Calculated properties

| compound | case | method | remark | result |
|---|---|---|---|---|
| gaseous i-C4H10 | name: isobutane | binary-encounter-Bethe (BEB) theory on G0W0 levels//ωB97X-D3(BJ) | this method missed its lab check | peak total electron-impact ionisation cross-section 12.1 Å² |
| gaseous HfF2(OH)2 | name: difluorodihydroxohafnium | binary-encounter-Bethe (BEB) theory on G0W0 levels//ωB97X-D3(BJ) | not checked against measurements | peak total electron-impact ionisation cross-section 10.3 Å²; electron energy E$_{max}$ at peak ionization cross section 100 eV |
| gaseous SiMe3(hfac) | name: (hexafluoroacetylacetonato)trimethylsilane | binary-encounter-Bethe (BEB) theory on Hartree-Fock orbitals with an ωB97M-V threshold | this method missed its lab check | peak total electron-impact ionisation cross-section 25.5 Å² |
| gaseous GaCl3(C2H4) | name: trichloro(ethylene)gallium | binary-encounter-Bethe (BEB) theory on G0W0 levels//ωB97X-D3(BJ) | this method missed its lab check | peak total electron-impact ionisation cross-section 17.9 Å² |
| gaseous OsBr2 | name: osmium dibromide | binary-encounter-Bethe (BEB) theory on G0W0 levels//ωB97X-D3(BJ) | not checked against measurements | peak total electron-impact ionisation cross-section 14.4 Å²; electron energy E$_{max}$ at peak ionization cross section 63 eV |
| gaseous GeMe2I | name: iododimethylgermanium | binary-encounter-Bethe (BEB) theory on G0W0 levels//ωB97X-D3(BJ) | this method missed its lab check | peak total electron-impact ionisation cross-section 16.1 Å² |
| gaseous SnMe2(NH2)2 | name: diamidodimethyltin | binary-encounter-Bethe (BEB) theory on G0W0 levels//ωB97X-D3(BJ) | this method missed its lab check | peak total electron-impact ionisation cross-section 16.4 Å² |
| gaseous SiHFI2 | name: fluorodiiodosilane | binary-encounter-Bethe (BEB) theory on G0W0 levels//ωB97X-D3(BJ) | this method missed its lab check | peak total electron-impact ionisation cross-section 14.5 Å² |
| gaseous BCl(PH3) | name: chloro(phosphine)boron | binary-encounter-Bethe (BEB) theory on Hartree-Fock orbitals with an ωB97M-V threshold | this method missed its lab check; a ground state's spin is unsure | peak total electron-impact ionisation cross-section 10.1 Å² |
| gaseous SiF3(Me-amd) | name: (N,N'-dimethylacetamidinato)trifluorosilane | binary-encounter-Bethe (BEB) theory on G0W0 levels//ωB97X-D3(BJ) | this method missed its lab check | peak total electron-impact ionisation cross-section 20.0 Å² |
| gaseous Zn(NEt2)2 | name: bis(diethylamido)zinc | binary-encounter-Bethe (BEB) theory on Hartree-Fock orbitals with an ωB97M-V threshold | this method missed its lab check | peak total electron-impact ionisation cross-section 28.8 Å² |
| gaseous Y(NCO)3 | name: tris(isocyanato)yttrium | binary-encounter-Bethe (BEB) theory on G0W0 levels//ωB97X-D3(BJ) | not checked against measurements | peak total electron-impact ionisation cross-section 18.0 Å²; electron energy E$_{max}$ at peak ionization cross section 89 eV |
| gaseous CoCp(C2Me2)(CO) | name: (2-butyne)(carbonyl)(cyclopentadienyl)cobalt | binary-encounter-Bethe (BEB) theory on G0W0 levels//ωB97X-D3(BJ) | not checked against measurements | peak total electron-impact ionisation cross-section 30.0 Å²; electron energy E$_{max}$ at peak ionization cross section 81 eV |
| gaseous Al(SiCl3)Cl2 | name: dichloro(trichlorosilyl)aluminium | binary-encounter-Bethe (BEB) theory on G0W0 levels//ωB97X-D3(BJ) | this method missed its lab check | peak total electron-impact ionisation cross-section 22.0 Å² |
| gaseous Pt(CO)3(NMe3) | name: tricarbonyl(trimethylamine)platinum | binary-encounter-Bethe (BEB) theory on G0W0 levels//ωB97X-D3(BJ) | not checked against measurements | peak total electron-impact ionisation cross-section 27.8 Å²; electron energy E$_{max}$ at peak ionization cross section 80 eV |
| gaseous CdF | name: cadmium monofluoride | binary-encounter-Bethe (BEB) theory on G0W0 levels//ωB97X-D3(BJ) | this method missed its lab check | peak total electron-impact ionisation cross-section 6.07 Å² |